Within DFT (r2SCAN), hexagonal AuSbYb (10-10) (No. 186) (16.1 Å thick film) is found to have a WF of 4.18 eV.